{"formula": "Co", "sg": "#194", "case": "brittle cleavage on a (0001) plane containing an interstitial hydrogen layer, 38.25 H atoms/nm² (2 per primitive in-plane cell), charge-neutral supercell, cleaved between atomic layers 1.98 Å apart", "xc": "GGA-PBEsol", "remark": "not checked against measurements", "change in the work of rigid separation from the pure host value, per hydrogen atom [eV]": -0.22, "maximum traction under rigid separation [GPa]": 33.4, "peak traction change Δσ_max/σ_max,0 relative to the pure crystal [%]": -8.2}